Simulation summary

Cu3Au-type VPt3 by HSE06 → N(E) within ~0.4 eV of E_F 0.462 states/eV per atom, spin polarisation near the Fermi level 33.79 %, maximum atom-resolved spin moment 1.906 Bohr magnetons; vs measured: VPt3 (phase not stated): ordered moment = 1 μB (for V, 1.7 K, atomically ordered)
PtAg, slab model of the (110) surface, approximately 8 Å thick, {100} in cubic notation, with cadmium replacing the outermost silver by PBEsol (remark: doubtful) → N(E) within ~0.2 eV of E_F 0.701 states/eV per atom
SnGe2Si5 in I-42m by MVS → calculated largest energy gap near the Fermi level 0.874 eV, calculated ε(lowest unoccupied) − ε(highest occupied) 0.874 eV
K2TlPO4(100) surface in Imm2, t_film = 8.5 Å by LDA (remark: doubtful: it includes the strain energy of another functional's geometry) → E_surf 0.6 J m-2
HoRh2B2C in I4/mmm, (100) surface, 3.7 Å film by PBEsol (remark: not the ground state) → mean NN distance 1.827 Å, film thickness measured between the outermost atomic centers 1.900 Å, smallest interatomic separation 1.476 Å
In6TeSe2S12 in I4/m by PET-OMat-S (machine-learned potential) → mean atomic volume 27 A^3/atom
Hf2ZnN in R-3m by HSE06 (remark: doubtful: it includes the strain energy of another functional's geometry) → enthalpy of formation -1.0 eV per atom
Mg6Y2Zr in P6/mmm by MS-B86bl → N(E) within ~0.4 eV of E_F 0.818 states/eV per atom